Calculated properties

B3LYP-D4/C-PCM with no outer waters predicts that the aqueous species Ru(C3H2O4)(OH)(H2O)4⁻ (octahedral, singlet, ligand bound by 1 carboxyl O; ligand, in any protonation state: malonate) has a harmonic frequency of the highest-energy normal mode of 3807 1/cm.
RPBE//r2SCAN+rVV10 predicts that the ligand transfer F* + SiHCl3 → Cl* + SiHFCl2, which hands Cl to a top La atom (originally bonded to 9 F) on LaF3(0001) facet (1.33 nm² cell) (remark: not checked against measurements) has an energy of the deepest well located, relative to the separated reactants of -0.19 eV.
LAK on r2SCAN geometries gives an O atom (bonded to 1 Ga and 3 Zn; 3.43 Å from the defect) at interstitial H (charge -1; as H on metal; nearest metals Zn at 1.7 Å, Zn at 1.8 Å, Ga at 3.0 Å, Ga at 3.1 Å and Ga at 3.1 Å) in a-Ga-Zn-O (cation ratio Ga:Zn = 1:1) (remark: such values missed their lab check; a learned potential made the glass; usually not the lowest form at this charge; the sign means little, as η is near 1) a C_Q (e²qQ/h) of ¹⁷O of 3.92 MHz.
PBEsol on r2SCAN+rVV10 geometries predicts that a free-standing (101) slab of polar orthorhombic (Pca21) HfO2 with 8 cation layers (polar axis c, with 2 × (OH⁻ added on the positive face and H⁺ added on the negative face) per 36 Å² cell) (remark: not checked against measurements; includes the effect of the field from its faces' net charge; the bare film is only metastable) has a reaction energy ΔE per +/− charge pair deposited on the surfaces of the adsorbate-free slab, with H2O as reactant (negative if downhill) of -2.171 eV.
HSE06 hybrid DFT predicts that O_i near the SiO2/4H-SiC interface, polar (0001) and (000-1) faces (0.3 Å into the 4H-SiC from interface 1, the Si face, (0001), of 4H-SiC against SiO2, bonded to 1 C + 1 Si at charge 0, bonded to 4 Si at charge -2) (remark: one site in one model; a metastable level; its depth differs with its charge; this method missed its lab check) has a vertical (-1 → -2) level relative to the valence band maximum of 4H-SiC of 2.15 eV, a relaxation energy after the vertical transition from charge -1 to -2 of 1.09 eV and a mass-weighted atomic displacement on charge capture or emission, ΔQ (-1/-2) of 1.9 amu^½ Å.
PBEsol on r2SCAN geometries predicts that an interstitial Mg atom in hydrogenated amorphous carbon (a-C:H) containing 36 at.% H (mean over cells' lowest sites) (remark: not checked against measurements; the glass is a bond-switching model; charge or spin leaves the guest in some cells) has a (1+/0) CTL above the VBM of 0.62 eV.
BEEF-vdW + harmonic transition-state theory on rescaled rev-vdW-DF2 geometries and vibrations predicts that inward hopping of N at the Si termination of ZrSi2(021) (axes c < a < b, the most weakly bound atom of an adsorbed layer of 9.8 N atoms/nm² (6 per cell), with the others left on the surface, from its most stable site on the surface to that up to 2.58 Å deep) (remark: not checked against measurements; the layer reconstructs the surface, and other reconstructions may be lower) has a decadic logarithm of the 200 °C rate coefficient in s⁻¹ of 7.6, a decadic logarithm of the 300 °C rate coefficient in s⁻¹ of 8.6 and a decadic logarithm of the 400 °C rate coefficient in s⁻¹ of 9.2.
HSE06 ΔSCF on r2SCAN geometries gives C on Al's site next to Y on Al's site in alpha-Al2O3 (R-3c) (charge -1, atom: C with 3 O at 1.47 to 1.52 Å and 1 Al at 2.07 Å, part of the defect) (remark: such values missed their lab check) a C 1s binding energy minus that of carbon substituting for aluminum in charge state +1 of -4.87 eV.